Calculated properties

gas-phase reaction HfCpCl3 + Si(OH)(CH3)(OSiH3)2 → Hf(OSi(CH3)(OSiH3)2)CpCl2 + HCl, second reactant: a molecular model of a silanol beside a methyl; surface modeled: a low-k organosilicate
functional: ωB97X-D3(BJ)
interatomic distance R(Hf-O) of the newly created bond in the first product: 1.93 Å
MBO(Hf–O) for the new bond in the first product: 1.01
Hirshfeld stockholder charge on the first product's hafnium atom: 0.64 e
H-Cl distance (new bond, second product): 1.28 Å
H-Cl Mayer BO (bond formed, product 2): 0.99

O-site N dopant in amorphous InGaZnO (In/Ga/Zn = 4/2/3), at an O site originally bonded to Ga at 1.80 Å, Zn at 1.89 Å, In at 2.14 Å
functional: r2SCAN meta-GGA
remark: a learned potential made the glass; not checked against measurements, and a related check on crystals missed; the RPA puts such levels lower in energy; one site in one model
transition level ε(1+/1-) measured down from the CBM: 0.68 eV

near-interface C dangling bond with three Si neighbours in SiO$_2$ on the polar 4H-SiC surfaces, 0.8 Å into the 4H-SiC from interface 2, the C face, (000-1), of 4H-SiC against SiO2, total charge -1, reaction: C-H + H in a bond of the channel → bare C + H2
functional: HSE06 hybrid DFT
remark: one path at one site in one model; the bonds that change differ from those named; an end point may not be fully relaxed; more than one step, with one saddle converged; the reactants have a lower arrangement; this method missed its lab check
forward energy barrier: 0.54 eV

monoclinic β-Ga$_2$O$_3$ (C2/m) with 2.78% of the O atoms replaced by F (1.6×10²¹ cm⁻³), periodic array of neutral dopants, site beside 3 Ga (1 of them tetrahedral), at the undoped r2SCAN lattice, second-lowest competing form, moved to the site beside 3 Ga (2 of them tetrahedral), site symmetry m
functional: r2SCAN meta-GGA
remark: not checked against measurements
energy relative to the preferred form with site symmetry m: 0.39 eV
average bond length around F: 2.034 Å
shortest bond length around F: 1.958 Å
max. F NN distance: 2.187 Å
distance of F from the ideal lattice position: 0.11 Å

reaction Ru(CH2CHCHCH2)(PhEt)* → Ru(PhEt)* + CH2CHCHCH2* on Ru(0001) precovered with 0.6 PhEt per nm², 1.59 nm² cell, PhEt: ethylbenzene
functional: harmonic transition-state theory on optB88-vdW//rev-vdW-DF2
remark: the same calculation in rev-vdW-DF2 missed its lab check on clean surfaces' barriers; DFT didn't follow the whole path; may be too fast, as any rise to the separated fragments isn't counted
log₁₀ of the forward rate constant k$_f$ (s⁻¹) at 200 °C: 9.7
log₁₀ of the forward rate constant k$_f$ (s⁻¹) at 300 °C: 10.4
log₁₀ of the forward rate constant k$_f$ (s⁻¹) at 400 °C: 11.0
log10(s$_r$) at 300 °C, with s$_r$ the reactive sticking coefficient without blocking by the layer: 0.0

amorphous InGaZnO$_4$, O atom (bonded to 2 In and 1 Zn; 3.20 Å from the defect) at interstitial H (charge +1; as a hydroxyl; nearest metals In at 2.5 Å, In at 2.7 Å, In at 2.7 Å, Ga at 2.7 Å and Ga at 2.8 Å)
functional: LAK on r2SCAN geometries
remark: such values missed their lab check; a learned potential made the glass
¹⁷O quadrupole coupling constant (C_Q): 5.61 MHz

the aqueous equilibrium [In(H2O)6]³⁺ + C6H5O7³⁻ ⇌ [In(C6H5O7)(H2O)3] + 3 H2O, ligand, in any protonation state: citrate
functional: r2SCAN-D4/SMD//B3LYP-D4 with no outer waters
remark: the same calculation in ωB97M-V/SMD missed its lab check; the method's mean absolute error on like measurements is 8.8 log units
log₁₀ K$_{bind}$ (25 °C): 30.9

Cu (Fm-3m), B-C pair (interstitial B and interstitial C), 108-site supercell
functional: r2SCAN meta-GGA
remark: not checked against measurements; the lone B has another site of nearly the same energy
binding energy of the lowest-energy configuration found (positive = attractive): 0.306 eV

L21 Pd$_2$ScAl
functional: r2SCAN+SOC
remark: not checked against measurements; the lattice has imaginary phonons at 295 K in one or more functionals
resistivity–mean free path product, constant-λ approximation: 9.78 ×10⁻¹⁶ Ω m²

the reaction COOH* → CO2* + H* on Mo(321)
functional: harmonic transition-state theory on r2SCAN+rVV10//rev-vdW-DF2
remark: the same calculation in rev-vdW-DF2 missed its lab check on barriers
log₁₀ of the forward rate constant k$_f$ (s⁻¹) at 200 °C: 7.5
log₁₀ of the forward rate constant k$_f$ (s⁻¹) at 300 °C: 8.4
log₁₀ of the forward rate constant k$_f$ (s⁻¹) at 400 °C: 9.0
log10(k$_{rev}$/s⁻¹) at 300 °C, per site at unit coverages: -4.1

Ta(NMe2)5 adsorbed on fluorinated α-Al2O3(0001), with 15.3 bridging F per nm², coverage 0.73 per nm², intact
functional: r2SCAN+rVV10
total Bader charge summed over the adsorbate atoms, net of nuclear charge: 0.04 e
shift in the local vacuum level above the surface upon adsorption: -0.15 eV

HfO$_2$, O PKA, monoclinic baddeleyite structure, axes a < b < c, β = 99°, bonded to 4 Hf, 192-atom cell at 0 K, kicked along [1 0.07 0.37], 61° from pointing at a bonded neighbour, on a line that passes 0.9 Å from the O atom 2.8 Å ahead
functional: r2SCAN molecular dynamics
remark: not checked against measurements
stored defect energy after relaxation (27.1 eV PKA): 5.12 eV
stored defect energy after relaxation (29.7 eV PKA): 4.95 eV

($\bar{1}$02) twin boundary in monoclinic ZrO$_2$
functional: r2SCAN meta-GGA
d$_{min}$(O-O): 2.54 Å
d$_{min}$(O-Zr): 2.02 Å
d$_{min}$(Zr-Zr): 3.19 Å

clean Si$_{0.5}$Ge$_{0.5}$(100)-p(2×2) with buckled dimers, Al atom (in C4H10Al; bonded to 2 C, and to Ge of the surface) of reacted AlEt3 (split into C4H10Al (on Ge) and C2H5 (on Si)), coverage 0.82 per nm²
functional: PBEsol ΔSCF on r2SCAN+rVV10 geometries
remark: not checked against measurements; one random arrangement of the alloy; other products may be lower
ΔBE(Al 2p3/2) relative to Al bound to 3 C in TEAl vapor: -0.99 eV

intermediate in the aqueous cleavage of the Si-C bond of Si(OH)3-CH2NH2 (a cluster model of a low-k film, as made or after a plasma) by HF2⁻, 3 further explicit waters, etchant at 1 mol/L, associative path; at this point: adduct
functional: ωB97M-V/SMD//B3LYP-D4
Wiberg bond order (WBO) of the silicon–carbon bond to the leaving group: 0.69
q$_{IAO}$(central Si): 1.82 e
IAO partial charge of the leaving carbon atom: -0.59 e
Wiberg bond order (WBO) of the new silicon–fluorine bond: 0.41

nitrogen-containing GeO$_2$ on the (001) surface of germanium, Ge atom (bonded to 1 O at 1.78 Å and 3 Ge at 2.44 to 2.49 Å; 0.8 Å into the Ge from the interface) in a stack
functional: r2SCAN ΔSCF on HSE06 geometries
remark: atoms' shifts narrowly missed their lab check; one small model of the interface
core-level shift (CLS) of Ge 2p from its mean binding energy at interior sites of the germanium layer: 0.53 eV

Si-Si bond-breaking attack of OH⁻(aq) on the SiH$_2$(OH)-Si(SiH$_3$)$_3$ cluster model of silicon, 3 further explicit waters, etchant at 1 mol/L, associative path
functional: B3LYP-D4/C-PCM
remark: this method missed its lab check
G(top) − G(bottom) at 25 °C for the two points that set the ωB97M-V barrier: 66.7 kJ mol⁻¹

gaseous YCl2(NHMe), name: dichloro(methylamido)yttrium
functional: binary-encounter-Bethe (BEB) theory on Hartree-Fock orbitals with an ωB97M-V threshold
remark: not checked against measurements; Hartree-Fock's electronic state may differ from DFT's
maximum total electron ionization cross section σ$_{max}$: 15.5 Å²
electron energy at the ionization cross section maximum: 72 eV

reaction HCl* + O* → OH* + Cl* on Si-terminated MnP-type RhSi(011) (axes b < a < c)
functional: rev-vdW-DF2
remark: this method missed its lab check
activation barrier with respect to the separately adsorbed reactants: 0.04 eV

gaseous TiCl(NMe2)⁻, doublet, anion of: chloro(dimethylamido)titanium
functional: PBE0-D3(BJ)//ωB97X-D3(BJ)
remark: a ground state's spin is unsure
electronic energy difference E(quartet) − E(doublet): -0.01 eV

single Mo atom on freestanding pristine monolayer GaSe, at the transition state for passing through
functional: r2SCAN+rVV10
remark: the top is a crossing of two electronic states
normal distance to the central plane of the 2D layer: 3.86 Å
q$_{Bader}$(Mo): 0.59 e
nearest-neighbor Mo–Ga distance: 2.65 Å
nearest-neighbor Mo–Se distance: 2.75 Å
sheet deformation energy: 0.20 eV

wurtzite AlN alloyed with Y at 16.7% of cation sites, with Y filling contiguous (0001) planes in turn, stress-free, Al40Y8N48 cell, lowest unconstrained path found for polarization reversal in 48 formula units
functional: HSE06 on r2SCAN+rVV10 geometries
computed VBM–CBM gap (at the transition state): 4.03 eV

amorphous SiO$_2$ with 4.1 OH/nm², bis(cyclopentadienyl)ruthenium adsorbed on a full inhibitor layer of bis(dimethylamino)dimethylsilane (bound by SiMe2(NMe2)2 + H* → SiC4H12N* + C2H7N; 2.1 per nm²), less one molecule per cell,, 1.45 nm² cell
functional: ωB97M-V//r2SCAN+rVV10
remark: not checked against measurements; one patch of a glass that a learned potential made; the reference layer relaxed to a lower form; the slab has a lower form
adsorption energy of the intact molecule, negative when bound: -0.81 eV

interstitial O in amorphous In-Zn-O with an In/Zn atomic ratio of 2/1, at a site where it rests at charge 0 as a peroxide ion, with O bonded to Zn at 1.96 Å, In at 2.20 Å, In at 2.56 Å, and O bonded to Zn at 2.03 Å, In at 2.23 Å
functional: DD-PBE0
remark: a learned potential made the glass; not checked against measurements, and a related check on crystals missed; a single hole may be bound too weakly; one site in one model
U_eff: -0.40 eV